DFT results

Within rev-vdW-DF2, HCOO adsorbed on Ni(111) is found to have a shortest O–Ni bond length between adsorbate and surface of 1.94 Å, an oxygen–carbon bond length in the adsorbate of 1.27 Å and a carbon–hydrogen bond length in the adsorbate of 1.11 Å.